According to r2SCAN+rVV10, CO/(2×2)-O/Ir(111) with a quarter monolayer of fcc-site O (coverage 0.98 per nm², intact) has a shortest C-Ir bond length between adsorbate and surface of 1.84 Å and a largest change in carbon-oxygen bond length on adsorption of 0.019 Å.
At the rev-vdW-DF2 level, Cp adsorbed on Al/Ir-terminated IrAl(110) shows a minimum adsorbate–surface C–Ir distance of 2.22 Å, a minimum adsorbate–surface C–Al distance of 2.54 Å and a maximum C–C bond distance in the adsorbate of 1.50 Å.
According to rev-vdW-DF2, surface-bound HCN on IrSi (011) in the b < a < c axis setting, Si-terminated has a minimum adsorbate–surface C–Ir distance of 2.07 Å, a minimum adsorbate–surface C–Si distance of 2.33 Å, a minimum adsorbate–surface N–Si distance of 1.78 Å, an intramolecular C–H bond length of the adsorbed species of 1.11 Å and an intramolecular C–N bond length of the adsorbed species of 1.27 Å.